Simulation summary

Compound & Space group & Functional & Remark & Energy of mixing from BeHg3S4 and BePb3S4 in the P-43m structure [meV/atom] \\
\hline
PbHg2BeS4 & P-42m & HSE06 & doubtful: it includes the strain energy of another functional's geometry & 18.22 \\